First-principles data

Compound	Space group	Theory	Volume [Å³ per atom]
V₂HfCo₂	I4/mmm, tetragonal	PBEsol	14.1
hafnium carbide (HfC)	P6₃/mmc, hexagonal	PET-MAD-S 1.6 (machine-learned potential)	14.9